Calculated properties

According to r2SCAN, ZnEuGe(0001) surface (No. 194) (ZnGe termination above Eu and, on the other side, Eu termination above ZnGe) has a mean specific surface energy of 1.14 J/m2 and an average tensile surface stress (τ<sub>11</sub> + τ<sub>22</sub>)/2 of -0.1 N/m. At the r2SCAN level, Ru<sub>7</sub>W(10-11) surface (No. 187) (2 Ru termination above 2 Ru and WRu and, on the other side, 2 Ru termination above WRu) shows a mean specific surface energy of 3.31 J/m2 and an average tensile surface stress (τ<sub>11</sub> + τ<sub>22</sub>)/2 of 3.9 N/m. According to r2SCAN, the (110) surface of L12 TiAl3 (Pm-3m) (ending in TiAl over 2 Al and, on the other side, ending in 2 Al over TiAl) has a mean specific surface energy of 1.61 J/m2 and an average tensile surface stress (τ<sub>11</sub> + τ<sub>22</sub>)/2 of 2.1 N/m. According to r2SCAN+rVV10, SnBi<sub>4</sub>Te<sub>7</sub>(0001) surface (No. 164) (Te termination above Bi, Te and Sn and, on the other side, Te termination above Bi, Te and Bi) has a mean specific surface energy of 0.16 J/m2, an E<sub>cleav</sub> of 19.6 meV/Å² and an average tensile surface stress (τ<sub>11</sub> + τ<sub>22</sub>)/2 of 0.2 N/m. According to r2SCAN, InZnON(0 1 1) surface (No. 26) (a half-occupied layer of O termination above In and, on the other side, a half-occupied layer of O termination above Zn) has a mean specific surface energy of 1.51 J/m2 and an average tensile surface stress (τ<sub>11</sub> + τ<sub>22</sub>)/2 of 0.1 N/m. At the r2SCAN level, the (101) surface of Sr5Ge3 (I4/mcm) (ending in Sr over Sr and Ge and, on the other side, ending in Sr over Ge, Sr, Ge, Sr and Ge) shows a mean specific surface energy of 0.71 J/m2 and an average tensile surface stress (τ<sub>11</sub> + τ<sub>22</sub>)/2 of 0.5 N/m. At the r2SCAN level, PtNd<sub>2</sub>BaO<sub>5</sub>(0 0 1) surface (No. 127) (a half-occupied layer of O termination above Nd<sub>2</sub>O and, on the other side, a half-occupied layer of O termination above BaPt) shows a mean specific surface energy of 1.53 J/m2, an energy of the lowest unoccupied surface state below the CBM of 1.60 eV and an average tensile surface stress (τ<sub>11</sub> + τ<sub>22</sub>)/2 of -0.1 N/m. At the r2SCAN level, the (001) surface of CaRh2Ge2 (I4/mmm) (ending in Ge over 2 Rh and, on the other side, ending in Ca over Ge) shows a mean specific surface energy of 1.05 J/m2 and an average tensile surface stress (τ<sub>11</sub> + τ<sub>22</sub>)/2 of 0.2 N/m. At the r2SCAN level, Rh<sub>3</sub>Ca<sub>4</sub>H<sub>12</sub>(2 1 1) surface (No. 229) (H termination above H (out of 4 H) and Ca<sub>2</sub>RhH<sub>2</sub> and, on the other side, 3 H (out of 4 H) termination above Ca<sub>2</sub>Rh<sub>2</sub>) shows a mean specific surface energy of 1.01 J/m2 and an average tensile surface stress (τ<sub>11</sub> + τ<sub>22</sub>)/2 of 0.9 N/m. According to r2SCAN+U, the (001) surface of Sr2MnWO6 (P21/c) (ending in O over 2 Sr and, on the other side, ending in 2 O over MnW) has a mean specific surface energy of 1.22 J/m2, an occupied surface-state energy relative to the VBM of 0.45 eV and an average tensile surface stress (τ<sub>11</sub> + τ<sub>22</sub>)/2 of 1.3 N/m. According to r2SCAN, pyrite-type SiP<sub>2</sub>(1 1 0) surface (No. 205) (a half-occupied layer of P termination above P and, on the other side, a half-occupied layer of P termination above Si<sub>2</sub>P<sub>2</sub>) has a mean specific surface energy of 0.99 J/m2 and an average tensile surface stress (τ<sub>11</sub> + τ<sub>22</sub>)/2 of 1.5 N/m. At the r2SCAN level, Zn<sub>4</sub>PtPdLa<sub>2</sub>(1 0 2) surface (No. 38) (La termination above La, Zn and Pt and, on the other side, Zn termination above PdZn) shows a mean specific surface energy of 1.19 J/m2 and an average tensile surface stress (τ<sub>11</sub> + τ<sub>22</sub>)/2 of 1.0 N/m.